DFT results

With r2SCAN+rVV10, we obtain for the etch step *TiF2 + HF(g) → *TiF2-F + H (on 1 O) (HF splitting its H-F bond) on anatase TiO2(101) fluorinated to 5.2 terminal plus 5.2 bridging F per nm² (simulation box with 1.16 nm² in-plane area) a newly formed Ti–F bond distance in the product state of 1.77 Å.